According to MACE-MPA-0+D3(BJ) (machine-learned potential), a sheet of 1T-HfSe2 [P-3m1] (4 layers) has a cleavage energy E_cl of 0.49 J/m².
According to optB88-vdW, ordered BeSe0.75S0.25 [P-43m] has a heat of formation of -0.93 eV/atom.
At the DFT-PBE level, hexagonal zinc monoselenide shows a unit-cell edge length a of 4.050 angstrom and a lattice parameter c of 6.652 angstrom. Experiment gives it a = 4, c = 6.54 Å (hexagonal).
According to PET-MAD-S 1.6 (machine-learned potential), LuB2C2 [P4/mbm] has a C44 of 67.68 GPa, a Voigt-Reuss-Hill Poisson ratio ν_VRH of 0.249, an isotropic aggregate V_P of 6.329 km/s, an aggregate shear-wave velocity V_S of 3.660 km/s and a Debye temperature (elastic) of 566.0 K.
According to GFN1-xTB (tight binding), a neutral vacancy in fcc palladium (supercell size: 27 atoms, reference: pure elements) has an E_form of 0.87 eV. When Pd (fcc, Fm-3m) is measured, the vacancy formation energy is 1.85 eV.
According to PBE+D3(BJ), the (10-10) surface of NiAs-type SnCu [P63/mmc] (14.2 Å film) has a surface energy γ of 1.17 J/m².
At the PBE+D3(BJ) level, the (010) surface of Ga3AlAs4 [Cm] (10.2 Å film) shows a calculated minimum direct energy gap of 1.058 eV. Experimentally, Ga0.75Al0.25As (alloy, F-43m) has a band gap of 1.81 eV (film, 300 K, direct, reflectivity).
According to Stillinger-Weber (force field), ordered Zn0.5Hg0.5S0.5Te0.125Se0.375 [P3m1] has a Voigt–Reuss–Hill shear modulus of 27.80 GPa, an E_VRH of 73.61 GPa, a C11 of 110.2 GPa, a C12 of 52.59 GPa, a C13 of 47.13 GPa and a C33 of 112.5 GPa.